Calculated properties

We ran HSE06 on melt-quenched amorphous SiO$_2$–Al$_2$O$_3$–Y$_2$O$_3$–Ta$_2$O$_5$ (46.2 mol% SiO$_2$, 21.5 mol% Al$_2$O$_3$, 20 mol% Y$_2$O$_3$, 12.3 mol% Ta$_2$O$_5$) (remark: a learned potential made the glass) and found that its theoretical gap with tail states is 5.281 eV.
When melt-quenched amorphous Y$_2$O$_3$–SiO$_2$–Al$_2$O$_3$ (26.9 mol% Y$_2$O$_3$, 50.7 mol% SiO$_2$, 22.4 mol% Al$_2$O$_3$) is calculated with HSE06 (remark: a learned potential made the glass), the theoretical gap with tail states is 5.576 eV.
We ran HSE06 on amorphous Al51Y30Si19 oxide (remark: a learned potential made the glass) and found that its theoretical gap with tail states is 5.530 eV.
We ran r2SCAN on melt-quenched amorphous Si$_{0.8}$Al$_{0.14}$Ti$_{0.06}$O$_{1.17}$N$_{0.5}$ (remark: a learned potential made the glass) and found that its theoretical gap with tail states is 2.224 eV.
We ran HSE06 on amorphous Si56Al32Sr12 oxide (remark: a learned potential made the glass) and found that its theoretical gap with tail states is 5.549 eV.
When melt-quenched amorphous SiO$_2$–Al$_2$O$_3$ (73.4 mol% SiO$_2$, 26.6 mol% Al$_2$O$_3$) is calculated with HSE06 (remark: a learned potential made the glass), the theoretical gap with tail states is 5.762 eV.
We ran HSE06 on melt-quenched amorphous Si$_{0.57}$Y$_{0.3}$Sc$_{0.13}$O$_{1.23}$N$_{0.37}$ (remark: a learned potential made the glass) and found that its theoretical gap with tail states is 4.569 eV.
We ran HSE06 on melt-quenched amorphous Si$_{0.91}$Mg$_{0.09}$O$_{1.49}$N$_{0.28}$ (remark: a learned potential made the glass) and found that its theoretical gap with tail states is 5.139 eV.
When melt-quenched amorphous SiO$_2$–Y$_2$O$_3$–La$_2$O$_3$ (59.2 mol% SiO$_2$, 21.8 mol% Y$_2$O$_3$, 19 mol% La$_2$O$_3$) is calculated with r2SCAN (remark: a learned potential made the glass), the theoretical gap with tail states is 4.474 eV.
When melt-quenched amorphous Si$_{0.77}$Mg$_{0.23}$O$_{1.42}$N$_{0.23}$ is calculated with HSE06 (remark: a learned potential made the glass), the theoretical gap with tail states is 4.620 eV.
We ran r2SCAN on melt-quenched amorphous SiO$_2$–Al$_2$O$_3$–Y$_2$O$_3$ (75.8 mol% SiO$_2$, 13.7 mol% Al$_2$O$_3$, 10.6 mol% Y$_2$O$_3$) (remark: a learned potential made the glass) and found that its theoretical gap with tail states is 4.792 eV.
We ran HSE06 on melt-quenched amorphous Si$_{0.51}$La$_{0.41}$Al$_{0.08}$O$_{1.53}$N$_{0.15}$ (remark: a learned potential made the glass) and found that its theoretical gap with tail states is 4.597 eV.
We ran HSE06 on amorphous Mg38Si35Sc27 oxide (remark: a learned potential made the glass) and found that its theoretical gap with tail states is 5.398 eV.
When melt-quenched amorphous La$_2$O$_3$–SiO$_2$–Al$_2$O$_3$ (45.2 mol% La$_2$O$_3$, 38.7 mol% SiO$_2$, 16.1 mol% Al$_2$O$_3$) is calculated with HSE06 (remark: a learned potential made the glass), the theoretical gap with tail states is 5.447 eV.
We ran HSE06 on magnesium silicon oxynitride glass (Mg0.56Si0.44O0.735N0.47) (remark: a learned potential made the glass) and found that its theoretical gap with tail states is 3.995 eV.
We ran HSE06 on amorphous Si49Al27Sc15Ti9 oxide (remark: a learned potential made the glass) and found that its theoretical gap with tail states is 4.653 eV.